monoclinic HfO2 (P21/c), C on O's site next to Ti on Hf's site, charge +1, spin 1/2, on the O site with 3 Hf at a mean 2.08 Å, about C1 symmetry, nucleus: O with 2 Hf at 2.01 to 2.02 Å and 1 Ti at 2.23 Å, 2.59 Å from the atom with the most spin; PBEsol on HSE06 geometries (remark: this charge is never the stable one); isotropic part of the ¹⁷O hyperfine tensor: -7.28 MHz; uniaxial hyperfine constant b of the oxygen-17 nucleus (A∥ = a + 2b): -5.99 MHz; atomic spin population (Voronoi partitioning): 0.044 electrons
α-aluminium oxide, substitutional Ir impurity at the Al site, charge -3, spin 1/2, about C1 symmetry, nucleus: O with 3 Al at 1.80 to 1.87 Å and 1 Ir at 2.25 Å, 2.25 Å from the atom with the most spin; hybrid DFT (HSE06) (remark: this charge is never the stable one); isotropic part of the ¹⁷O hyperfine tensor: -80.4 MHz; uniaxial hyperfine constant b of the oxygen-17 nucleus (A∥ = a + 2b): -15.1 MHz; atomic spin population (Voronoi partitioning): 0.090 electrons; s contribution to the site's PAW-sphere spin magnetisation: 0.009 electrons; p-projected spin magnetization within the atom's PAW sphere: 0.070 electrons